First-principles data

PBE gives Ni₄AlGe (space group Pmc2₁) a formation energy per atom of -0.41 eV atom⁻¹.